Calculated properties

HSE06 run on β-Si3N4 [P63/m], P on N's site, on the N site with 3 Si neighbours at a mean 1.74 Å, net spin 0 μB at charge 0 and 1 μB at charge -1 (remark: one charge is never the lowest (negative U)) finished: offset ΔQ of the potential energy curve minima for charge states 0 and -1 = 2.34 amu^½ Å, largest atomic displacement between the 0 and -1 charge states = 0.26 Å
HSE06 run on diamond cubic Si, Zn_Si–v_Si pair, total magnetic moment 0 μB for q = 0 and 1 μB for q = -1 (remark: it has rearranged away from the named sites) finished: offset ΔQ of the potential energy curve minima for charge states 0 and -1 = 0.85 amu^½ Å, largest atomic displacement between the 0 and -1 charge states = 0.04 Å
r2SCAN run on wurtzite GaN [P6₃mc], point defect Pd_Ga, total magnetic moment 2 μB for q = +1 and 3 μB for q = 0 finished: offset ΔQ of the potential energy curve minima for charge states +1 and 0 = 1.14 amu^½ Å, largest atomic displacement between the +1 and 0 charge states = 0.13 Å
HISS run on m-HfO₂, point defect Pd_Hf, total magnetic moment 2 μB for q = +2 and 1 μB for q = +1 finished: offset ΔQ of the potential energy curve minima for charge states +2 and +1 = 3.45 amu^½ Å, largest atomic displacement between the +2 and +1 charge states = 0.17 Å
HSE06 run on hydrogen interstitial near the heterointerface of an amorphous HfO₂ film on amorphous Al₂O₃, depth of 0.3 Å in amorphous Al₂O₃ from interface 2, 1 O neighbor(s) in charge state +1, 2 Hf neighbor(s) in charge state -1 (remark: one site in one model; not converged with the cell's size; its depth differs with its charge; this method missed its lab check; includes rebonding) finished: total mass-weighted displacement, +1/-1 = 15.5 amu^½ Å
HISS run on quartz (SiO₂) [P3₂21], Sn_Si–v_O pair, total magnetic moment 1 μB for q = +1 and 0 μB for q = 0 (remark: one charge is never the lowest (negative U)) finished: offset ΔQ of the potential energy curve minima for charge states +1 and 0 = 10.40 amu^½ Å, largest atomic displacement between the +1 and 0 charge states = 1.44 Å
HSE06 run on wurtzite AlN, point defect Cᵢ, μ_tot(q = -1) = 1 μB, μ_tot(q = -2) = 0 μB, q = -2 in a metastable atomic configuration finished: offset ΔQ of the potential energy curve minima for charge states -1 and -2 = 2.13 amu^½ Å, largest atomic displacement between the -1 and -2 charge states = 0.27 Å
DD-r2SCAN run on Ge-I, v_Ge–Hᵢ pair, total magnetic moment 1 μB for q = -2 and 0 μB for q = -3 (remark: less sure for a partly filled level) finished: offset ΔQ of the potential energy curve minima for charge states -2 and -3 = 1.47 amu^½ Å, largest atomic displacement between the -2 and -3 charge states = 0.06 Å
r2SCAN run on CuAu-I ordered InGaAs₂ [P4̄m2], point defect Ir_Ga, total magnetic moment 1 μB for q = +1 and 2 μB for q = 0 (remark: the spin is unsure; one charge would lose its carrier to a band) finished: offset ΔQ of the potential energy curve minima for charge states +1 and 0 = 2.60 amu^½ Å, largest atomic displacement between the +1 and 0 charge states = 0.10 Å
HSE06 run on InGaZnO₄ [P2/m], point defect S_O, ordered-cation cell, O site, neighbours 2 Ga + 2 Zn, d_avg = 1.99 Å, M = 1 μB (q = +3), M = 0 μB (q = +2), metastable at q = +3 (remark: one charge is never the lowest (negative U); an unsure charge correction) finished: offset ΔQ of the potential energy curve minima for charge states +3 and +2 = 4.86 amu^½ Å, largest atomic displacement between the +3 and +2 charge states = 0.38 Å
HSE06 run on zinc-blende GaAs, point defect Pt_Ga, total magnetic moment 2 μB for q = +1 and 3 μB for q = 0 (remark: the spin is unsure) finished: offset ΔQ of the potential energy curve minima for charge states +1 and 0 = 2.03 amu^½ Å, largest atomic displacement between the +1 and 0 charge states = 0.07 Å
r2SCAN run on 4H-SiC [P63mc], vacancy of C next to a vacancy of Si, on the hexagonal site of C and the quasi-cubic site of Si, net spin 0 μB at charge -2 and 1 μB at charge -3 (remark: one charge would lose its carrier to a band) finished: offset ΔQ of the potential energy curve minima for charge states -2 and -3 = 1.54 amu^½ Å, largest atomic displacement between the -2 and -3 charge states = 0.17 Å
DD-r2SCAN run on alpha-Al₂O₃ [R3̄c], point defect v_Al, μ_tot(q = -1) = 2 μB, μ_tot(q = -2) = 1 μB, q = -1 in a metastable atomic configuration finished: offset ΔQ of the potential energy curve minima for charge states -1 and -2 = 1.61 amu^½ Å, largest atomic displacement between the -1 and -2 charge states = 0.19 Å
HSE06 run on interstitial O near the interface of amorphous HfO2 on amorphous In3GaZn2O8, 2.8 Å into the amorphous HfO2 from interface 1, bonded to 3 Hf + 1 O at charge +2, bonded to 3 Hf at charge -2 (remark: one site in one model; a metastable level; the glass itself may hold the carrier; includes a wider rearrangement of the stack; the defect moves or rebonds away from this site; this method missed its lab check) finished: total mass-weighted displacement, -1/-2 = 5.7 amu^½ Å
HSE06 run on O vacancy in the vicinity of the a-InGaZn₄O₇/a-Al₂O₃ interface, mixed Ga/Zn coordination (1 Ga, 3 Zn), 5.0 Å inside a-InGaZn₄O₇ from interface 1 (remark: one site in one model; the glass itself may hold the carrier; includes a wider rearrangement of the stack; a lower structure may be missing; this method missed its lab check; includes rebonding) finished: total mass-weighted displacement, +2/0 = 42.5 amu^½ Å
HSE06 run on a C vacancy near the interface of SiO2 on 4H-SiC(11-20), 6.8 Å into the 4H-SiC from interface 2, at a site bonded to 4 Si (remark: one site in one model; this method missed its lab check; includes rebonding) finished: total mass-weighted displacement, 0/-2 = 6.4 amu^½ Å